α-cristobalite SiO2(101) surface with 4.9 single silanol groups/nm², reaction O-H* + B(NMe2)3 → O-B(NMe2)2* + HNMe2 (first ligand exchange), lateral cell size 1.63 nm²
functional: RPBE//r2SCAN+rVV10
remark: r2SCAN+rVV10 missed its lab check on barriers; a lower path may exist
activation barrier (from the adsorbed state): 0.72 eV
transition-state energy (relative to the separated reactants): 1.09 eV
reverse barrier (from the adsorbed products): 0.30 eV
overall barrier (largest rise from any state to a later one, desorption included): 1.09 eV

amorphous In-Ga-Zn-O (In:Ga:Zn = 2:3:1), Ga atom (bonded to 4 O at 1.80 to 1.98 Å), defect-free, melt-quenched sample 6
functional: HSE06 on r2SCAN geometries
remark: such values missed their lab check; a learned potential made the glass
quadrupole coupling C_Q of ⁷¹Ga: 25.7 MHz